Crystal, Case, Method, Remark, Result
"Si0.5Ge0.5(100)-p(2×2) (clean, buckled dimers)", "one impact of a neutral 5 eV H atom, incident along the normal, aimed at a point 0.1 Å from the highest Si atom, on a line that passes 0.10 Å from Si 0.9 Å below the top and 1.97 Å from Ge 3.1 Å below the top, slab at 0 K", r2SCAN molecular dynamics, "one trajectory, not a mean", "max. H depth relative to the highest host atom (positive below, negative above) -0.02 Å; shortest distance reached between the projectile and any germanium atom 2.35 Å; shortest distance reached between the projectile and any silicon atom 0.95 Å; maximum E_recoil over all Si atoms of the slab 0.59 eV; maximum E_recoil over all Ge atoms of the slab 0.04 eV"
amorphous SiO2 grafted with 4.1 Si-CH3 per nm², "one impact of a neutral 5 eV H atom, incidence along the normal, b = 1.28 Å to H at height 1.7 Å above the top and b = 1.40 Å to C at height 0.8 Å above the top, aimed 0.1 Å from the highest Si atom, slab at 0 K", r2SCAN molecular dynamics, "one trajectory, not a mean; a learned potential made the glass", "max. H depth relative to the highest host atom (positive below, negative above) -0.66 Å; shortest distance reached between the projectile and any carbon atom 1.61 Å; shortest distance reached between the projectile and any hydrogen atom 1.33 Å; shortest distance reached between the projectile and any oxygen atom 1.46 Å; shortest distance reached between the projectile and any silicon atom 1.17 Å; maximum E_recoil over all O atoms of the slab 0.11 eV"
adsorbate-free amorphous InGaZnO4, "one impact of a neutral 25 eV H atom, along the surface normal, aiming point 0.1 Å from the uppermost In atom, trajectory missing O at the top by 1.69 Å and In 1.2 Å below the top by 0.10 Å, 0 K slab", r2SCAN molecular dynamics, "the pseudopotentials make the closest collision's repulsion too high; one trajectory, not a mean; a learned potential made the glass", "max. H depth relative to the highest host atom (positive below, negative above) 0.37 Å; shortest distance reached between the projectile and any gallium atom 3.01 Å; shortest distance reached between the projectile and any indium atom 0.82 Å; shortest distance reached between the projectile and any oxygen atom 1.70 Å; maximum E_recoil over all O atoms of the slab 0.14 eV; maximum E_recoil over all In atoms of the slab 0.84 eV"